Ti3Pd12Al [No. 123]
functional: r²SCAN
electrons per atom (filled shells, Ti 3d): 2.6
band centre from the Fermi level (filled shells, Ti 3d): -2.64 eV
electrons per atom (filled shells, Pd 4d): 9.3
band centre from the Fermi level (filled shells, Pd 4d): -3.19 eV
electrons per atom (filled shells, Al 3p): 1.9
band centre from the Fermi level (filled shells, Al 3p): -4.03 eV

YPd5As [No. 123]
functional: r²SCAN
interband ε2 (0.5 eV): 16
interband ε2 (0.75 eV): 17
interband ε2 (1 eV): 21
interband ε2 (1.25 eV): 31
interband ε2 (1.5 eV): 38
interband ε2 (2 eV): 29

RbMgBO3 [No. 198]
functional: r²SCAN
field gradient Vzz (O): 3.72 ×10²¹ V/m²
field gradient's asymmetry (O): 0.74
quadrupole coupling size (O): 2.30 MHz
highest NQR line (O): 0.636 MHz

Na3TbHo2S6 [No. 12]
functional: HSE
remark: 4f levels left out
calculated band gap: 3.21 eV

ordered CsI0.2Br0.8 [No. 139]
functional: r²SCAN+rVV10
mean Bader charge (Cs): 0.83 e
mean Bader charge (I): -0.79 e
mean Bader charge (Br): -0.84 e

K2U2MoO10 [No. 14]
functional: r²SCAN
electron density of states mass: 15 m_e
effective density of conduction states at 300 K: 1.5e+21 per cm³
distance to the next conduction band: 0.00 eV
hole mass: 7.0 m_e
hole density of states mass: 7.4 m_e
effective density of valence states at 300 K: 5.1e+20 per cm³

Cs2TlVF6 [R-3m]
functional: r²SCAN+U
other spins edge below the valence band top: 1.95 eV
other spins edge above the conduction band bottom: 1.20 eV

HgV2(P2O7)2 [No. 2]
functional: HSE
calculated least direct gap: 2.71 eV
calculated band gap with spin-orbit coupling: 2.53 eV